Computed values

Be/BAs (110) by r²SCAN with HSE06 band edges (remark: this method failed a lab check: a barrier's change between two contacts on one III–V crystal; this method failed a lab check: a barrier's change between two nitrides or other such compounds on Si or Ge) => electron barrier height 1.24 eV, hole barrier height 0.52 eV
AuZn on 4H-SiC(000-1) by r²SCAN with HSE06 band edges (remark: this method failed its lab check) => electron barrier height 2.70 eV, hole barrier height 0.44 eV
Hf$_2$Cu/Ge (001) by r²SCAN with HSE06 band edges (remark: this method failed its lab check) => electron barrier height 0.51 eV, hole barrier height 0.15 eV
trigonal Ti$_2$O (0001)/A-type Nd$_2$O$_3$ (0001) contact by r²SCAN+rVV10 with HSE06 band edges (remark: this method failed a lab check: a barrier's change between two metals on one substrate; 4f levels left out) => electron barrier height 1.02 eV, hole barrier height 4.25 eV
ZrPd$_3$/N-terminated diamond (001) by r²SCAN with HSE06 band edges (remark: this method failed its lab check) => electron barrier height 3.27 eV, hole barrier height 2.02 eV
R-3m PtTe(0001) on F-43m BAs(111)B by r²SCAN+rVV10 with HSE06 band edges (remark: this method failed a lab check: a barrier's change between two metals on one substrate) => electron barrier height 1.27 eV, hole barrier height 0.48 eV
Re on SiGe(110) by r²SCAN with HSE06 band edges => electron barrier height 0.60 eV, hole barrier height 0.44 eV
trigonal HfTe$_2$ (0001)/tetragonal SnO$_2$ (110) contact by r²SCAN+rVV10 with HSE06 band edges (remark: this method failed a lab check: a barrier's change between two metals on one substrate) => electron barrier height -0.22 eV, hole barrier height 3.08 eV